At the r²SCAN level, Ir3TeSe5 (Cm) shows a mean distance from Te to its 3 nearest neighbours of 2.577 Å and a mean distance from Se to its 3 nearest neighbours of 2.511 Å. At the r²SCAN+D3(BJ) level, Sb2OS2 (C2/m, no. 12) shows a mean spacing of the layers of 5.353 Å.